Fe3Co4Ge (space group P4/mmm), Cu substituting for Co, 1 in 16 / DFT-r2SCAN / lattice constant a 4.032 Å / lattice constant c 5.710 Å / mean distance from the doped site to its 8 nearest neighbours 2.486 Å / change in volume per atom 0.337 %
Ra2ZnTeO6 (space group Fm-3m), Ga substituting for Zn, 1 in 4 / DFT-r2SCAN / lattice constant a 8.283 Å / mean distance from the doped site to its 6 nearest neighbours 2.112 Å / change in volume per atom 0.226 %
Co2B (space group I4/mcm) / DFT-PBEsol / lattice constant a 4.902 Å / lattice constant c 4.185 Å / density 8.499 g/cm³ / mean distance to the nearest neighbour 2.101 Å / shortest distance between two atoms 2.092 Å; vs observed: a = 5.016, c = 4.22 Å (CuAl2 type, X-ray powder diffraction), density = 8100 kg/m³
NpNi2Si2 (space group I4/mmm, No. 139), Al_{Si} defect, 1 in 16 / DFT-PBEsol / lattice constant a 3.875 Å / lattice constant c 9.644 Å / mean distance from the doped site to its 5 nearest neighbours 2.369 Å / change in volume per atom 0.668 %